Within r2SCAN, ScZr5Ru4 in P4/mmm is found to have a rigidity modulus of 66.7 GPa, a modulus of elasticity in tension of 171 GPa, a transverse contraction ratio of 0.28, a density ρ of 8.06 g/cm^3, a bulk modulus of 123 GPa and a universal anisotropic index of 0.59.
Within r2SCAN, orthorhombic Y2Cu2Si3 in No. 63 is found to have a rigidity modulus of 79.8 GPa, a modulus of elasticity in tension of 194 GPa, a transverse contraction ratio of 0.21, a density ρ of 5.38 g/cm^3, a bulk modulus of 113 GPa and a universal anisotropic index of 0.10.
Nb2PdSi2 in C2/m was studied in r2SCAN, where its rigidity modulus equals 85.9 GPa, its modulus of elasticity in tension equals 225 GPa, its transverse contraction ratio equals 0.31, its density ρ equals 7.53 g/cm^3, its bulk modulus equals 198 GPa and its universal anisotropic index equals 0.64.
trigonal Ti3Te4Se2 in No. 156 was studied in r2SCAN+rVV10, where its rigidity modulus equals 20.7 GPa, its modulus of elasticity in tension equals 51.1 GPa, its transverse contraction ratio equals 0.23, its density ρ equals 5.83 g/cm^3, its bulk modulus equals 28.3 GPa and its universal anisotropic index equals 1.7.
Within r2SCAN, Ti4Rh5In in P4/mmm is found to have a rigidity modulus of 51.5 GPa, a modulus of elasticity in tension of 142 GPa, a transverse contraction ratio of 0.37, a density ρ of 9.01 g/cm^3, a bulk modulus of 187 GPa and a universal anisotropic index of 0.69.
tetragonal RhIrO4 in No. 109 was studied in r2SCAN, where its rigidity modulus equals 106 GPa, its modulus of elasticity in tension equals 283 GPa, its transverse contraction ratio equals 0.33, its density ρ equals 9.47 g/cm^3, its bulk modulus equals 275 GPa and its universal anisotropic index equals 3.0.
orthorhombic Ba2Zn3Ga in No. 69 was studied in r2SCAN, where its rigidity modulus equals 7.0 GPa, its modulus of elasticity in tension equals 19.7 GPa, its transverse contraction ratio equals 0.40, its density ρ equals 5.22 g/cm^3, its bulk modulus equals 32.0 GPa and its universal anisotropic index equals 4.4.
Within r2SCAN, Nb10Ga6N in P-31m is found to have a rigidity modulus of 111 GPa, a modulus of elasticity in tension of 277 GPa, a transverse contraction ratio of 0.25, a density ρ of 8.31 g/cm^3, a bulk modulus of 184 GPa and a universal anisotropic index of 0.10.